cubic Co₇Ga (space group Fm3̄m, No. 225) by DFT-r2SCAN → calculated density 8.96 g cm⁻³, energy relative to the most stable decomposition products 50 meV atom⁻¹, E_coh 4.49 eV atom⁻¹, density of states at the Fermi energy 0.78 per eV per atom